DFT results

Task: estimate the r2SCAN on HSE06 geometries result for the (As(N) + Fe(Ga)) complex in wurtzite GaN (charge -1, spin 2, about C1 symmetry, nucleus: Ga with 4 N at 1.91 to 1.96 Å, 3.15 Å from the atom with the most spin, mean of 2 alike) (remark: the isotropic part lacks core polarization; in a test radical the isotropic part was over 25% off the all-electron value).
Answer: ⁶⁹Ga isotropic hyperfine coupling 16.8 MHz and axial hyperfine coupling constant b of ⁶⁹Ga (with A∥ = a + 2b) 0.89 MHz